Simulation summary

The substitutional-interstitial Al-B pair (Al on the Ru site) in Ru (ruthenium metal) (space group P63/mmc) (96-site supercell, 3.56 Å apart, sharing 2 host neighbours, B beside 6 Ru) was studied in RPBE on rescaled r2SCAN geometries (remark: not checked against measurements; the interaction reaches far, so further shells and periodic images may matter), where its binding energy (positive if they attract) equals 0.077 eV.